Compound  Space group  Case  Theory  Remark  Result
2H-molybdenum(IV) telluride  -  palladium replacing molybdenum, growth conditions chosen to minimise the dopant's formation energy, chemical potentials of -0.45 eV (Pd) and -0.32 eV (Mo) referenced to the elements  r²SCAN+rVV10 with HSE06 band edges  not converged with the cell's size; not checked against measurements  charge-state +2 formation energy (EF at the VB maximum) 1.29 eV
ferroelectric LiTaO3  R3c  interstitial Au, in the growth that favours it most, with chemical potentials relative to the elements of 0 eV for Au  r²SCAN with HSE06 band edges  a lower state may be missing; the guest may have taken a host atom's site; not checked against measurements  charge-state +3 formation energy (EF at the VB maximum) -3.33 eV; charge-state +2 formation energy (EF at the VB maximum) -1.19 eV; charge-state +1 formation energy (EF at the VB maximum) 1.02 eV; defect formation energy at mid-gap 3.73 eV
MgZnSe2  P-4m2, #115  molybdenum replacing zinc, chemically ordered alloy, growth conditions giving the lowest formation energy, Δμ(Mo) = 0 eV, Δμ(Zn) = -0.53 eV with respect to elemental Mo and Zn  r²SCAN+rVV10 with HSE06 band edges  not checked against measurements  charge-state +2 formation energy (EF at the VB maximum) -0.02 eV; charge-state +1 formation energy (EF at the VB maximum) 1.03 eV; charge-state 0 formation energy (EF at the VB maximum) 2.78 eV; charge-state -1 formation energy (EF at the VB maximum) 5.41 eV; defect formation energy at mid-gap 2.50 eV
GaAl7N8  Cm, #8  strontium replacing aluminum, ordered alloy, Wyckoff position 2a, neighbors: 4 N, mean distance 1.90 Å, optimal growth conditions for incorporation on this site, element-referenced chemical potentials Sr: -1.28 eV, Al: -2.23 eV  r²SCAN with HSE06 band edges  not converged with the cell's size; not checked against measurements  charge-state -1 formation energy (EF at the VB maximum) 6.57 eV; defect formation energy at mid-gap 3.95 eV
InAl3As4  P-43m, #215  nitrogen interstitial defect, ordered phase of the alloy, optimal growth conditions for incorporation, N chemical potential -2.01 eV relative to its elemental reference  r²SCAN with HSE06 band edges  a lower state may be missing; not checked against measurements  charge-state +1 formation energy (EF at the VB maximum) 3.86 eV; charge-state 0 formation energy (EF at the VB maximum) 4.01 eV; charge-state -1 formation energy (EF at the VB maximum) 5.00 eV; charge-state -2 formation energy (EF at the VB maximum) 7.12 eV; charge-state -3 formation energy (EF at the VB maximum) 8.53 eV; defect formation energy at mid-gap 3.92 eV
wurtzite beryllium monoxide  P6_3mc, #186  scandium replacing beryllium, growth conditions chosen to minimise the dopant's formation energy, chemical potentials of -0.91 eV (Sc) and -0.12 eV (Be) referenced to the elements  r²SCAN with HSE06 band edges  not converged with the cell's size; an unsure finite-size correction; not checked against measurements  charge-state -3 formation energy (EF at the VB maximum) 31.38 eV; charge-state -4 formation energy (EF at the VB maximum) 41.28 eV; charge-state -5 formation energy (EF at the VB maximum) 50.81 eV
B-Nb2O5  C2/c  Pt on Nb's site, with the pure elements as reservoirs  HSE  a lower state may be missing; a hybrid suits this metal reservoir poorly; not checked against measurements  charge-state -2 formation energy (EF at the VB maximum) 14.57 eV; charge-state -3 formation energy (EF at the VB maximum) 18.15 eV
ferroelectric LiNbO3  R3c  Fe on Li's site, in the growth that favours it most, with chemical potentials relative to the elements of 0 eV for Fe and -2.33 eV for Li  r²SCAN with HSE06 band edges  not checked against measurements  charge-state +6 formation energy (EF at the VB maximum) -10.94 eV; charge-state +4 formation energy (EF at the VB maximum) -9.86 eV; charge-state +3 formation energy (EF at the VB maximum) -8.29 eV; charge-state +2 formation energy (EF at the VB maximum) -6.80 eV; charge-state +1 formation energy (EF at the VB maximum) -3.48 eV; charge-state 0 formation energy (EF at the VB maximum) 0.80 eV
dizinc stannate  P4_122, #91  gadolinium replacing tin, growth conditions chosen to minimise the dopant's formation energy, chemical potentials of -8.25 eV (Gd) and -3.41 eV (Sn) referenced to the elements  r²SCAN with HSE06 band edges + a polaron self-interaction correction  the guest's 4f shell is frozen; not checked against measurements  charge-state 0 formation energy (EF at the VB maximum) 3.36 eV
hafnium zirconate  P-1, #2  cadmium replacing zirconium, chemically ordered alloy, growth conditions giving the lowest formation energy, Δμ(Cd) = -1.42 eV, Δμ(Zr) = -9.04 eV with respect to elemental Cd and Zr  r²SCAN with HSE06 band edges  not checked against measurements  charge-state -2 formation energy (EF at the VB maximum) 5.92 eV; defect formation energy at mid-gap 0.54 eV
GaAl3P4  P-43m, #215  boron interstitial defect, ordered phase of the alloy, optimal growth conditions for incorporation, B chemical potential -0.2 eV relative to its elemental reference  r²SCAN with HSE06 band edges  a lower state may be missing; not checked against measurements  charge-state +2 formation energy (EF at the VB maximum) 2.51 eV; charge-state +1 formation energy (EF at the VB maximum) 2.75 eV; charge-state 0 formation energy (EF at the VB maximum) 4.44 eV; charge-state -1 formation energy (EF at the VB maximum) 6.35 eV; charge-state -2 formation energy (EF at the VB maximum) 9.17 eV; charge-state -3 formation energy (EF at the VB maximum) 11.95 eV
cristobalite-like germanium(IV) selenide  I-42d, #122  titanium interstitial defect, μi = μi(pure element) for every species  HSE  a lower state may be missing; a hybrid suits this metal reservoir poorly; not checked against measurements  charge-state -3 formation energy (EF at the VB maximum) 5.62 eV
zinc-blende ZnS  F-43m  Pt on Zn's site, in the growth that favours it most, with chemical potentials relative to the elements of -0.2 eV for Pt and -1.07 eV for Zn  r²SCAN with HSE06 band edges  not checked against measurements  charge-state +1 formation energy (EF at the VB maximum) 1.40 eV; charge-state 0 formation energy (EF at the VB maximum) 2.32 eV; charge-state -1 formation energy (EF at the VB maximum) 4.31 eV; charge-state -2 formation energy (EF at the VB maximum) 7.11 eV; defect formation energy at mid-gap 2.32 eV
GaAlSb2  P-4m2, #115  barium replacing aluminum, chemically ordered alloy, growth conditions giving the lowest formation energy, Δμ(Ba) = -2.47 eV, Δμ(Al) = -0.37 eV with respect to elemental Ba and Al  r²SCAN+rVV10 with HSE06 band edges  not converged with the cell's size; not checked against measurements  charge-state 0 formation energy (EF at the VB maximum) 3.05 eV; charge-state -1 formation energy (EF at the VB maximum) 3.57 eV; defect formation energy at mid-gap 3.02 eV
zirconium(IV) silicate  I4_1/amd, #141  palladium interstitial defect, dopant-favourable growth limit, μ_Pd − μ_Pd(elemental) = 0 eV  r²SCAN with HSE06 band edges  a lower state may be missing; an unsure finite-size correction; not checked against measurements  charge-state +4 formation energy (EF at the VB maximum) -2.53 eV; charge-state +3 formation energy (EF at the VB maximum) -1.87 eV
cubic lanthanum(III) oxide  Ia-3, #206  titanium interstitial defect, μi = μi(pure element) for every species  HSE  a lower state may be missing; a hybrid suits this metal reservoir poorly; not checked against measurements  charge-state 0 formation energy (EF at the VB maximum) 2.74 eV
rhombohedral lanthanum aluminum oxide  -  arsenic interstitial defect, dopant-favourable growth limit, μ_As − μ_As(elemental) = 0 eV  r²SCAN with HSE06 band edges  a lower state may be missing; not converged with the cell's size; not checked against measurements  charge-state -2 formation energy (EF at the VB maximum) 18.68 eV
luzonite Ga3AlAs4  P-43m  B on Al's site, an ordered alloy, in the growth that favours it most, with chemical potentials relative to the elements of -0.24 eV for B and -1.25 eV for Al  r²SCAN with HSE06 band edges  not checked against measurements  charge-state 0 formation energy (EF at the VB maximum) 1.00 eV; defect formation energy at mid-gap 1.00 eV
InAl3P4  P-43m, #215  hafnium replacing aluminum, chemically ordered alloy, growth conditions giving the lowest formation energy, Δμ(Hf) = -2.12 eV, Δμ(Al) = -0.74 eV with respect to elemental Hf and Al  r²SCAN with HSE06 band edges + a polaron self-interaction correction  not checked against measurements  charge-state 0 formation energy (EF at the VB maximum) 2.51 eV
In3AlAs4  P-43m  interstitial Mn, an ordered alloy, in the growth that favours it most, with chemical potentials relative to the elements of -0.33 eV for Mn  r²SCAN+rVV10 with HSE06 band edges  a lower state may be missing; not checked against measurements  charge-state +2 formation energy (EF at the VB maximum) -0.27 eV; defect formation energy at mid-gap 0.76 eV
rhombohedral yttrium oxide fluoride  -  calcium replacing yttrium, growth conditions chosen to minimise the dopant's formation energy, chemical potentials of -5.71 eV (Ca) and -8.04 eV (Y) referenced to the elements  r²SCAN with HSE06 band edges + a polaron self-interaction correction  not checked against measurements  charge-state 0 formation energy (EF at the VB maximum) 1.56 eV
Al2SbAs  P-4m2  Hf on Al's site, an ordered alloy, in the growth that favours it most, with chemical potentials relative to the elements of -1.61 eV for Hf and -0.48 eV for Al  r²SCAN+rVV10 with HSE06 band edges  not checked against measurements  charge-state +1 formation energy (EF at the VB maximum) 1.32 eV; charge-state -1 formation energy (EF at the VB maximum) 4.27 eV; defect formation energy at mid-gap 1.99 eV
Al7BN8  Cm, #8  cerium replacing aluminum, at the 4b lattice site of an ordered alloy, with 4 nitrogen neighbours averaging 1.90 Å from the site, grown to favour this defect most, with cerium at a chemical potential of -1.63 eV and aluminum at -1.45 eV, taking the pure elements as zero  r²SCAN with HSE06 band edges  the host itself is unstable; the chemical potentials are unsure; not converged with the cell's size; not checked against measurements  charge-state +2 formation energy (EF at the VB maximum) -0.77 eV; charge-state +1 formation energy (EF at the VB maximum) -0.18 eV; charge-state 0 formation energy (EF at the VB maximum) 2.87 eV; charge-state -1 formation energy (EF at the VB maximum) 7.35 eV; charge-state -2 formation energy (EF at the VB maximum) 12.12 eV; charge-state -3 formation energy (EF at the VB maximum) 17.56 eV
Al8SbAs7  F-43m, #216  tellurium replacing arsenic, ordered alloy, 24g site, 4 Al nearest neighbours at a mean 2.47 Å, under the growth conditions most favourable to the defect, Δμ_Te = -0.92 eV, Δμ_As = -1.22 eV  r²SCAN with HSE06 band edges  not checked against measurements  charge-state +1 formation energy (EF at the VB maximum) -0.77 eV; defect formation energy at mid-gap 0.05 eV